amorphous HfO2 with 6.7 OH per nm², reaction [C2H2N3]* + Hf(NMe2)4 → NMe2* + [C2H2N3]Hf(NMe2)3* (Hf(NMe2)4 = tetrakis(dimethylamido)hafnium) at a full inhibitor layer of 1,2,4-triazole (bound by triazole + OH* → C2H2N3* + H2O; 4.2 per nm²), less one molecule per cell,, 1.19 nm² cell, gas at 10 Pa | transition-state theory on optB88-vdW//r2SCAN+rVV10 (remark: not checked against measurements; from a constrained structure, not a true saddle; one patch of a glass that a learned potential made; with estimated vibrations) | log10 of the first-order rate constant for reaction of the adsorbed species, in s⁻¹, at 250 °C: 1.8
a-Al2O3 with a surface OH coverage of 7.2 per nm², reaction OH* + EtSH → SEt* + H2O (EtSH = ethanethiol), 1.11 nm² supercell, gas pressure 10 Pa | transition-state theory on ωB97M-V//r2SCAN+rVV10 (remark: r2SCAN+rVV10 missed its lab check on sticking probabilities; an unconfirmed saddle; one patch of a glass that a learned potential made; other bonds change too; the slab has a lower form; with estimated vibrations) | log10 of the first-order rate constant for reaction of the adsorbed species, in s⁻¹, at 250 °C: 5.1
a-Si3N4 with 4.3 NH2/nm² and 4.3 NH/nm², reaction [C6H5O]* + MoO2Cl2 → Cl* + [C6H5O]MoO2Cl at a full inhibitor layer of phenol (bound by phenol → C6H5O* + H*; 1.7 per nm²), 1.16 nm² supercell, gas pressure 10 Pa | transition-state theory on optB88-vdW//r2SCAN+rVV10 (remark: not checked against measurements; its edge-sharing tetrahedra may be unusually reactive; one patch of a glass that a learned potential made; the slab has a lower form; with estimated vibrations) | log10 of the first-order rate constant for reaction of the adsorbed species, in s⁻¹, at 400 °C: -2.3
amorphous SiO2 with 4.1 OH per nm², reaction O-[C3H9Si]* + Ru(EtCp)2 → O-Ru(EtCp)* + [C3H9Si]EtCp (Ru(EtCp)2 = bis(ethylcyclopentadienyl)ruthenium) at a full inhibitor layer of (dimethylamino)trimethylsilane (bound by SiMe3(NMe2) + H* → SiC3H9* + C2H7N; 2.8 per nm²), less one molecule per cell,, 1.45 nm² cell, gas at 10 Pa | transition-state theory on rev-vdW-DF2//r2SCAN+rVV10 (remark: not checked against measurements; a higher saddle may lie on the way; from a constrained structure, not a true saddle; one patch of a glass that a learned potential made; the slab has a lower form; with estimated vibrations) | log10 of the first-order rate constant for reaction of the adsorbed species, in s⁻¹, at 250 °C: -27.2
bare Ru(0001), reaction [CHO2]* + HfCp(NMe2)3 → NMe2* + [CHO2]Hf(C5H5)(NMe2)2* (HfCp(NMe2)3 = (cyclopentadienyl)tris(dimethylamido)hafnium) at a full inhibitor layer of HCOOH (bound by HCOOH → CHO2* + ½ H2; 7.6 per nm²), 1.57 nm² cell, gas at 10 Pa | transition-state theory on optB88-vdW//r2SCAN+rVV10 (remark: not checked against measurements; a surface atom is drawn up, over an unknown barrier; from a constrained structure, not a true saddle; its electronic state is in doubt; with estimated vibrations) | log10 of the first-order rate constant for reaction of the adsorbed species, in s⁻¹, at 250 °C: -29.9
Cu(100), with half a layer of Cl in fourfold hollows (c(2×2)), reaction BuSH → SBu* + H* (by S-H scission, on the surface's metal atoms; BuSH = butanethiol), 1.01 nm² supercell, gas pressure 10 Pa | transition-state theory on optB88-vdW//r2SCAN+rVV10 (remark: r2SCAN+rVV10 missed its lab check on sticking probabilities; other bonds change too; with estimated vibrations) | log10 of the first-order rate constant for reaction of the adsorbed species, in s⁻¹, at 250 °C: -3.7
clean Mo(110), reaction Ru(tmm)(CO)3 → C7H5O3Ru* + H* (by C-H scission; Ru(tmm)(CO)3 = tricarbonyl(trimethylenemethane)ruthenium) at a full inhibitor layer of aniline (bound by aniline → C6H6N* + ½ H2; 2.6 per nm²), 1.54 nm² supercell, gas pressure 10 Pa | transition-state theory on rev-vdW-DF2//r2SCAN+rVV10 (remark: not checked against measurements; the inhibitors move aside, over an unknown barrier; with estimated vibrations) | log10 of the first-order rate constant for reaction of the adsorbed species, in s⁻¹, at 250 °C: -11.5
bare W(110), reaction HfCp(NMe2)3 → Hf(C5H5)(NMe2)2* + NMe2* (HfCp(NMe2)3 = (cyclopentadienyl)tris(dimethylamido)hafnium) at a full inhibitor layer of butyl(dimethylamino)dimethylsilane (bound by SiMe2(nBu)(NMe2) → SiC8H20N* + ½ H2; 2.0 per nm²), 1.48 nm² cell, gas at 10 Pa | transition-state theory on optB88-vdW//r2SCAN+rVV10 (remark: not checked against measurements; from a constrained structure, not a true saddle; with estimated vibrations) | log10 of the first-order rate constant for reaction of the adsorbed species, in s⁻¹, at 250 °C: -36.1
amorphous MoO3 with 4.1 OH/nm² (model of the native oxide on Mo), reaction [C6H6N]* + HfCl4 → Cl* + [C6H6N]HfCl3 at a full inhibitor layer of aniline (bound by aniline + OH* → C6H6N* + H2O; 2.7 per nm²), 1.46 nm² supercell, gas pressure 10 Pa | transition-state theory on rev-vdW-DF2//r2SCAN+rVV10 (remark: not checked against measurements; from a constrained structure, not a true saddle; one patch of a glass that a learned potential made; the products lie above the transition state; with estimated vibrations) | log10 of the first-order rate constant for reaction of the adsorbed species, in s⁻¹, at 250 °C: -2.2
O-Ru(CO)3(tmm·H)* on amorphous TiO2 (4.1 OH nm⁻²) formed by chemisorption of Ru(tmm)(CO)3 at a surface O-H site, reaction Ru(CO)3(tmm·H)* + H2 → Ru(CO)2(tmm·H)(H2)* + CO, 1.46 nm² supercell, gas pressure 10 Pa | transition-state theory on optB88-vdW//r2SCAN+rVV10 (remark: not checked against measurements; a lower path may exist; one patch of a glass that a learned potential made; with estimated vibrations) | log10 of the first-order rate constant for reaction of the adsorbed species, in s⁻¹, at 250 °C: -2.4
clean (001) surface of C54-TiSi2, reaction [C4H7O]* + Hf(NMe2)4 → NMe2* + [C4H7O]Hf(NMe2)3* (Hf(NMe2)4 = tetrakis(dimethylamido)hafnium) at a full inhibitor layer of butanal (bound by butanal → C4H7O* + H*; 3.8 per nm²), 1.57 nm² supercell, gas pressure 10 Pa | transition-state theory on optB88-vdW//r2SCAN+rVV10 (remark: not checked against measurements; from a constrained structure, not a true saddle; the slab has a lower form; with estimated vibrations) | log10 of the first-order rate constant for reaction of the adsorbed species, in s⁻¹, at 250 °C: -8.6